DFT results

At the r²SCAN+U level, Bi14Mg3Ni5As2O48 (No. 3) (remark: the magnetic order is undecided) shows a spin polarization ratio at the Fermi energy (absolute value) of 1 % and an energy of the lowest non-ferromagnetic order relative to the ferromagnetic state of -8 meV per magnetic atom.